- cubic Mn3Fe8Si5 (Pm-3m, #221): DFT (r2SCAN) rigidity modulus 150 GPa, Young's modulus E 372 GPa
- hexagonal NaTiW3Si8N16 (P-6m2, #187): r2SCAN+rVV10 rigidity modulus 61 GPa, Young's modulus E 156 GPa